Computed values

thermal ALD of Cu on Cu(111) from Cu(hfac)2, then O2, then NH3, doses: 10 Pa for 2 s then 100 Pa for 10 s then 100 Pa for 10 s, with 5 s purges, hfac: hexafluoroacetylacetonate | a mean-field microkinetic model on r2SCAN+rVV10//rev-vdW-DF2 (worse than guessing on published processes) (remark: this model missed its lab check; the precursor already loosens a ligand as it lands; the model has no sink for the precursor's carbon, so any that stays limits growth; saturation is unsure, as dense layers rebuild the surface; no growth of Cu; that may be false, as this functional puts deposition too far uphill; not yet steady) | net growth per cycle of copper at a deposition temperature of 300 °C: 0.011 atoms/nm²